Computed values

CCSD(T) with measured sublimation enthalpies and rev-vdW-DF2's formation energy of the solid run on reaction 3 Mo(CO)6(g) + 1/2 Si2H6(g) → Mo3Si(s) + 18 CO(g) + 3/2 H2(g) finished: reaction enthalpy at 298 K = 6.11 eV
r2SCAN-D4//ωB97X-D3(BJ) run on gas-phase dissociative ionization e⁻ + Mo(NtBu)2(OH) → Mo(NtBu)2 + OH⁺ + 2 e⁻ (remark: not checked against measurements; a ground state's spin is unsure) finished: thermodynamic energy threshold E_thr at 0 K = 17.77 eV
rev-vdW-DF2 run on Ir(100) with one Ir atom 1.8 Å below the surface replaced by Ti (remark: the real surface reconstructs, unlike this one) finished: perpendicular height of titanium measured from the outermost atoms of the clean surface = -1.77 Å, distance of Ti from the ideal lattice position = 0.06 Å, nearest-neighbor Ti–Ir distance = 2.60 Å, Bader net atomic charge Q(Ti) = 1.45 e, Δr_max (host atoms) = 0.03 Å
LDA on r2SCAN+rVV10 geometries run on metal-ferroelectric-metal stack of (001)-oriented P4mm PbTiO3 and Ir(001) electrodes at zero bias, 17 cation planes thick, ending in TiO2, fcc Ir strained to fit the film, abrupt single-domain model (remark: not checked against measurements; carriers spilled into the film in r2SCAN+rVV10, so barriers and fields reflect a pinned band edge, not the interface) finished: normal component of the electric field within the film (negative if directed against the polarisation) = -2.1 MV/cm
rev-vdW-DF2//r2SCAN+rVV10 run on amorphous SiO2 with 4.1 OH per nm², (cyclopentadienyl)tris(dimethylamido)hafnium adsorbed on a full inhibitor layer of butyl(dimethylamino)dimethylsilane (bound by SiMe2(nBu)(NMe2) + H* → SiC6H15* + C2H7N; 2.1 per nm²), less one molecule per cell,, 1.45 nm² cell (remark: not checked against measurements; one patch of a glass that a learned potential made; the slab has a lower form) finished: energy of molecular adsorption, with negative values meaning bound = -0.95 eV
ωB97M-V/SMD//B3LYP-D4 with no outer waters run on the aqueous conversion of [Ta(C2H3O2)(OH)5]⁻ (octahedral, singlet, ligand bound by 1 carboxyl O) to [Ta(C2H3O2)(OH)5]⁻ (pentagonal bipyramidal, singlet, ligand bound by 2 carboxyl O), ligand, in any protonation state: acetate (remark: not checked against measurements) finished: ΔG° at 25 °C = 3.9 kJ mol⁻¹
B2GP-PLYP-D3(BJ)//ωB97X-D3(BJ) run on FeI(CO) + I⁻ channel of DEA to gaseous FeI2(CO) (remark: not checked against measurements) finished: thermodynamic energy threshold E_thr at 0 K = -0.97 eV
LAK on r2SCAN geometries run on amorphous InGaZnO4 of low density (5.24 g/cm³), Zn atom (bonded to 4 O; 2.45 Å from the defect) at interstitial H (charge -1; as a hydroxyl; nearest metals Ga at 2.4 Å, Zn at 2.5 Å, Zn at 2.5 Å, In at 2.6 Å and In at 3.1 Å) (remark: such values missed their lab check; a learned potential made the glass; metals trap two of the electrons, and in HSE06 such forms are almost never as stable as charge +1; includes a lasting rearrangement of the glass) finished: C_Q(⁶⁷Zn) = 28.2 MHz